First-principles data

| Formula | Space group | Theory | Bulk modulus [GPa] |
|---|---|---|---|
| vanadium nickel silicide VNi2Si3 | P-4m2 | GGA-PBEsol | 172 |